DFT results

formula & symmetry & system & theory & remark & result \\
\hline
CaIr2B2 & Fddd & electrons & HSE06 with spin–orbit coupling & - & Seebeck coefficient S at T = 300 K and doping concentration 1e+18 cm⁻³ 6 uV/K; Seebeck coefficient S at T = 300 K and doping concentration 1e+19 cm⁻³ 6 uV/K; Seebeck coefficient S at T = 300 K and doping concentration 1e+20 cm⁻³ 5 uV/K; Seebeck coefficient S at T = 300 K and doping concentration 1e+21 cm⁻³ 1 uV/K \\
CaVSbO6 & No. 163 & electrons as charge carriers & r²SCAN with spin–orbit coupling & - & Seebeck coefficient S at T = 600 K and doping concentration 1e+18 cm⁻³ -671 uV/K; Seebeck coefficient S at T = 600 K and doping concentration 1e+19 cm⁻³ -473 uV/K; Seebeck coefficient S at T = 600 K and doping concentration 1e+20 cm⁻³ -277 uV/K; Seebeck coefficient S at T = 600 K and doping concentration 1e+21 cm⁻³ -100 uV/K \\
thallium palladium oxide TlPd3O4 & No. 225 & hole transport & r²SCAN with spin–orbit coupling & The undoped crystal's own electrons and holes change the coefficient by 10 μV/K or more up to 10¹⁸ per cm³ at 900 K, and the second set's often at heavier doping and lower temperature too. Those values hang on the gap, and on giving electrons and holes the same relaxation time. r2SCAN usually makes a gap too narrow. HSE06 gives these bands a gap of 1.96 eV & Seebeck coefficient S at T = 900 K and doping concentration 1e+18 cm⁻³ 644 uV/K; Seebeck coefficient S at T = 900 K and doping concentration 1e+19 cm⁻³ 559 uV/K; Seebeck coefficient S at T = 900 K and doping concentration 1e+20 cm⁻³ 363 uV/K; Seebeck coefficient S at T = 900 K and doping concentration 1e+21 cm⁻³ 172 uV/K \\
ordered MgTe0.75S0.25 & No. 25 & - & r²SCAN+rVV10 and r²SCAN & - & C11 67.4 GPa; C12 24.4 GPa; C13 36.4 GPa; C22 69.9 GPa; C23 37.5 GPa; C33 50.5 GPa \\